InGa₂Al₃P₆ (R3, #146) / PET-MAD-S 1.6+D3(BJ) (machine-learned potential) / G_VRH 45.11 GPa / Young's modulus (Voigt–Reuss–Hill average) 114.0 GPa / stiffness matrix element C11 146.3 GPa / stiffness matrix element C12 55.58 GPa / stiffness matrix element C13 36.64 GPa / stiffness matrix element C33 172.0 GPa
β-cristobalite-type GeO₂ (I4̄2d, #122) / GGA-PBEsol / G_VRH 17.00 GPa / Young's modulus (Voigt–Reuss–Hill average) 42.02 GPa / stiffness matrix element C11 59.68 GPa / stiffness matrix element C12 -6.36 GPa / stiffness matrix element C13 22.43 GPa [measured: GeO2 (amorphous, vitreous): Young's modulus = 45 GPa (77 K); GeO2 (tetragonal, P42/mnm): shear modulus = 150 GPa]
Pt₈Li (I4/mmm, #139) / MACE-MPA-0 (machine-learned potential) / G_VRH 69.99 GPa / Young's modulus (Voigt–Reuss–Hill average) 189.8 GPa / stiffness matrix element C11 327.4 GPa / stiffness matrix element C12 150.0 GPa / stiffness matrix element C13 186.2 GPa / stiffness matrix element C33 272.9 GPa
NF (P1̄, #2) / rev-vdW-DF2 / G_VRH 2.81 GPa / Young's modulus (Voigt–Reuss–Hill average) 7.33 GPa / Poisson's ratio (Voigt–Reuss–Hill average) 0.307
MgIr₂O₆ (P4̄2₁m, #113) / MACE-MPA-0 (machine-learned potential) / G_VRH 61.26 GPa / Young's modulus (Voigt–Reuss–Hill average) 165.0 GPa / energy relative to the P42/mnm ordering 37.41 meV per atom / Poisson's ratio (Voigt–Reuss–Hill average) 0.346
Mg3LiCu2 (P4/mmm) / PET-OMat-S (machine-learned potential) / G_VRH 27.06 GPa / Young's modulus (Voigt–Reuss–Hill average) 67.09 GPa / stiffness matrix element C11 71.43 GPa / stiffness matrix element C12 38.84 GPa / stiffness matrix element C13 34.23 GPa / stiffness matrix element C33 44.58 GPa
MnFe₆ (C2/m, #12) / MACE-MPA-0 (machine-learned potential) (remark: not the ground state) / G_VRH 69.14 GPa / Young's modulus (Voigt–Reuss–Hill average) 157.3 GPa / Poisson's ratio (Voigt–Reuss–Hill average) 0.138 / longitudinal acoustic velocity (polycrystalline average) 4.386 km/s / v_t (polycrystal) 2.844 km/s / elastic-constant Debye temperature T_D 419.9 K
TiTaFeCo (F4̄3m, #216) / EAM (force field) / G_VRH 44.15 GPa / Young's modulus (Voigt–Reuss–Hill average) 121.4 GPa / stiffness matrix element C11 180.2 GPa / stiffness matrix element C12 152.4 GPa / stiffness matrix element C44 90.86 GPa / Poisson's ratio (Voigt–Reuss–Hill average) 0.375